bismuth lanthanum oxide (BiLaO3) (R3c, rhombohedral), under 5 GPa | CHGNet 0.3.0 (machine-learned potential) | elastic constant C44: 19.62 GPa | Voigt-Reuss-Hill Poisson ratio ν_VRH: 0.359 | vL (polycrystal): 3.540 km/s | aggregate shear-wave velocity VS: 1.658 km/s | elastic Debye temperature θD: 219.8 K
CdSbBiS (P4/nmm), at 3 GPa | PET-OMAD-S (machine-learned potential) | cell volume per atom: 24 A^3/atom